Within GGA-PBEsol, tetragonal MoNbSiTi (space group P4mm, no. 99) is found to have an E_form of -0.42 eV per atom. IrPtAl2 (space group Cmme) was studied in GGA-PBEsol, where its E_form equals -0.84 eV per atom. Within PET-MAD-S 1.6 (machine-learned potential), orthorhombic Ba2CuO3 (space group Immm, no. 71) (-0.5% axial strain in the [001] direction) (remark: without LO-TO splitting) is found to have a maximum zone-center phonon frequency (no LO-TO splitting) of 466 cm⁻¹. Within r²SCAN, monoclinic Mo2Nb5V (space group C2, no. 5) (-3% axial strain in the [100] direction) is found to have a lattice constant a of 5.376 Å, a lattice constant b of 9.267 Å, a unit-cell edge length c of 5.683 Å, a ρ_calc of 8.778 g/cm3, an avg. NN distance rNN of 2.687 Å and a shortest Mo–neighbor distance in the first coordination shell of 2.681 Å. Within HSE, orthorhombic BrCl2Cs2Cu2I (space group Amm2, no. 38) is found to have a theoretical direct band gap of 3.304 eV. Within SCAN+rVV10, TaHfWMo (space group P4mm) is found to have a mean atomic volume of 17.0 Å³/atom. tetragonal AuFRaSe (space group P4/nmm, no. 129) ((110) biaxial strain, ε = -1%) was studied in r²SCAN, where its theoretical band gap Eg equals 0.58 eV. tetragonal Au3Er4Li (space group P4/mmm, no. 123) was studied in PET-OMat-S (machine-learned potential) (remark: not the ground state), where its bulk modulus B equals 60 GPa. Within WC, InGaAl2Sb2As2 (space group Cm) (+1.2% uniaxial strain along [010]) is found to have a theoretical band gap Eg of 0.18 eV. monoclinic Br4CaTl2 (space group C2/m, no. 12) was studied in GGA-PBEsol, where its lowest optical-branch frequency at the BZ center (negative for an imaginary mode) equals 27.44 cm⁻¹, its relative permittivity εr (electronic contribution, averaged over directions) equals 4.247 and its n_avg (long-wavelength limit, mean over directions) equals 2.061. Within rev-vdW-DF2, monoclinic K2PbS3SeTh (space group Pm, no. 6) is found to have a mean atomic volume of 29.0 Å³/atom. Within GGA-PBEsol, tetragonal CaMo2O4 (space group I4_1/amd, no. 141) is found to have a Debye temperature derived from elastic moduli of 395.0 K. Within HSE, trigonal Al3P4Tl (space group P3m1, no. 156) is found to have an elastic stiffness c13 of 41.21 GPa, an elastic stiffness c33 of 169.0 GPa, an elastic stiffness c44 of 35.93 GPa, a Poisson's ratio (Voigt–Reuss–Hill average) of 0.273, a longitudinal sound speed in the polycrystalline material of 6.014 km/s and a transverse sound velocity vt of the polycrystalline aggregate of 3.361 km/s. Within PET-OMAD-S (machine-learned potential), tetragonal AlGaNP (space group P-4m2, no. 115) is found to have an isotropic shear modulus μ (Hill approximation) of 63.22 GPa, a Young's modulus (Voigt–Reuss–Hill average) of 161.1 GPa, an elastic stiffness c11 of 224.7 GPa, an elastic stiffness c12 of 43.52 GPa, an elastic stiffness c13 of 91.02 GPa and an elastic stiffness c33 of 169.2 GPa. Within r²SCAN, orthorhombic In2La3 (space group Immm, no. 71) ((010) biaxial strain, ε = -1.2%) is found to have a mean atomic volume of 31.7 Å³/atom. Within vdW-DF2, trigonal Co2Ge2ScZn (space group P-3m1, no. 164) is found to have a mean atomic volume of 15.7 Å³/atom. Within LDA, cubic AlNi2Ta (space group Fm-3m, no. 225) is found to have a near-Fermi-level density of states (DOS, window half-width ≈ 0.2 eV) of 0.559 states/eV per atom and a mean Fermi speed of 3.606 10⁵ m/s. Within HSE, orthorhombic HfO6Pb2Ti (space group Imm2, no. 44) is found to have a theoretical band gap Eg of 2.97 eV. SnSiGe2 (space group Pmm2) (-1.6% uniaxial strain along [100]) was studied in TPSS, where its strain energy per atom equals 1.652 meV atom⁻¹ and its tension-positive uniaxial stress equals -1.481 GPa. Within HSE, monoclinic Cd2MgSTe3Zn (space group Pm, no. 6) is found to have a ρ_calc of 4.956 g/cm3, an avg. NN distance rNN of 2.609 Å, a lattice constant a of 7.611 Å, a lattice constant b of 4.431 Å, a unit-cell edge length c of 7.680 Å and a β (conventional cell) of 109.3 degrees. rhombohedral HgSe2Te3Zn4 (space group R3m, no. 160) (-2.4% axial strain in the [11-20] direction) was studied in GGA-PBEsol (remark: without LO-TO splitting), where its maximum zone-center phonon frequency (no LO-TO splitting) equals 216 cm⁻¹. Within r²SCAN, tetragonal MgSr2Zn (space group P4/mmm, no. 123) (remark: without LO-TO splitting) is found to have a maximum zone-center phonon frequency (no LO-TO splitting) of 165 cm⁻¹. Within r²SCAN+rVV10, Pb2SiGeC2 (space group P3m1) (remark: doubtful: it includes the strain energy of another functional's geometry) is found to have an E_form of 0.78 eV per atom. Within DD-r²SCANH, monoclinic H4S2Sc4SeTe (space group C2/m, no. 12) is found to have a theoretical direct band gap of 1.691 eV. Within TASK, orthorhombic BeSe3Zn2 (space group Imm2, no. 44) (lattice fixed to that of BeZn2S3) is found to have a theoretical direct band gap of 3.816 eV. rhombohedral AsCdHfN (space group R-3m, no. 166) was studied in PET-OMat-S (machine-learned potential), where its lowest optical-branch frequency at the BZ center (negative for an imaginary mode) equals 24.72 cm⁻¹. trigonal AsB3N2 (space group P3m1, no. 156) (pressurized to 4 GPa) was studied in HISS, where its near-Fermi-level density of states (DOS, window half-width ≈ 0.2 eV) equals 0.040 states/eV per atom. Within GW (G₀W₀@HSE06), rhombohedral AgCl4Li3 (space group R3m, no. 160) ((0001) biaxial strain, ε = -1%) is found to have a theoretical band gap Eg of 5.54 eV. rhombohedral K2NbO6Ta (space group R3m, no. 160) was studied in GGA-PBEsol (remark: without LO-TO splitting), where its maximum zone-center phonon frequency (no LO-TO splitting) equals 901 cm⁻¹. Within r²SCAN, rock-salt strontium oxide (uniaxial ε_[110] = +1%, ε⊥ = 0) is found to have a theoretical direct band gap of 3.837 eV. In experiments on unstrained SrO (NaCl type, Fm-3m), the smallest direct gap is 5.79 eV (single crystal, 2 K, direct gap at X point). Sr2SCl2 (space group R-3m) (on the lattice of Sr2SBr2) was studied in HSE06+D3 (remark: without LO-TO splitting), where its maximum zone-center phonon frequency (no LO-TO splitting) equals 236 cm⁻¹. rhombohedral Cd2S5SeZn4 (space group R3m, no. 160) was studied in PET-OMAD-S (machine-learned potential), where its E_form equals -0.72 eV per atom.